Computed values

At the r²SCAN level, AuSb2As in P4mm shows a magnetic moment of 0.00 μB per atom.

According to r²SCAN, Li2CdTiO4 in I-4m2 has a magnetic moment of 0.00 μB per atom.

At the r²SCAN level, AsTe3 in R-3m shows a magnetic moment of 0.00 μB per atom.

According to rev-vdW-DF2, TiSe3 in P21/m has a magnetic moment of 0.00 μB per atom.

At the r²SCAN level, GaSe2 in Fdd2 shows a magnetic moment of 0.00 μB per atom.

According to r²SCAN, Y2HfO5 in Cmcm has a magnetic moment of 0.00 μB per atom.

According to GGA-PBEsol, Zr3AlC2 MAX phase in P63/mmc has a magnetic moment of 0.00 μB per atom.

At the r²SCANh level, Ba15PbZr12Ti4O48 in R3m shows a magnetic moment of 0.00 μB per atom.

At the r²SCAN+rVV10 level, CaPbO2 in Pmmn shows a magnetic moment of 0.00 μB per atom.

According to LDA, Ag2S in P21/c has a magnetic moment of 0.00 μB per atom.

At the r²SCAN+U level, Ba2MgMoO6 in Fm-3m shows a magnetic moment of 0.00 μB per atom.

At the r²SCAN level, Pr3Si2 in P4/mbm (remark: 4f moments left out) shows a magnetic moment of 0.15 μB per atom.

At the HSE06 level, Sc12Al11AsN24 in Pm shows a magnetic moment of 0.00 μB per atom.

At the r²SCAN level, Sr3Au8Sn3 in Pnnm shows a magnetic moment of 0.00 μB per atom.

At the r²SCAN level, Ba2Zr2O5 in P4/mmm shows a magnetic moment of 0.00 μB per atom.

According to r²SCAN+U, Li5Fe3Ti2O10 in P1 has a magnetic moment of 0.00 μB per atom.

At the HSE06 level, La8Sc7RhO24 in P-1 shows a magnetic moment of 0.00 μB per atom.

According to HSE06, La2CdO4 in Fd-3m has a magnetic moment of 0.00 μB per atom.

According to r²SCAN, Co14Ni in P42/mnm has a magnetic moment of 1.78 μB per atom.

According to r²SCAN+rVV10, Ag2HgSiSeS3 in Pc has a magnetic moment of 0.00 μB per atom.

At the r²SCAN level, Mg3V2O8 in Cmce shows a magnetic moment of 0.00 μB per atom.

According to r²SCAN, ordered Rb0.75Na0.25Pb in Cmcm has a magnetic moment of 0.00 μB per atom.

According to r²SCAN, Ca16RhSi7O32 in Cm has a magnetic moment of 0.05 μB per atom.

According to r²SCAN, LaAu3 in P63/mmc has a magnetic moment of 0.00 μB per atom.

At the r²SCANh level, Ba7ZnSn12O32 in Cm shows a magnetic moment of 0.00 μB per atom.

At the r²SCAN level, Ca2SbH in P4/nmm shows a magnetic moment of 0.00 μB per atom.

At the r²SCAN level, ZrMn2 in R-3m shows a magnetic moment of 0.72 μB per atom.

At the r²SCAN level, SnV4O12 in C2/c shows a magnetic moment of 0.00 μB per atom.

At the r²SCAN level, calcite-type TiBO3 (remark: the magnetic order is undecided) shows a magnetic moment of 0.20 μB per atom.

According to r²SCAN+rVV10, alacranite (As8S9) in P2/c has a magnetic moment of 0.00 μB per atom.

At the HSEsol level, InAl2N3 in Cmc21 shows a magnetic moment of 0.00 μB per atom.

At the r²SCAN level, Zr4Ir7Ge6 in Im-3m shows a magnetic moment of 0.00 μB per atom.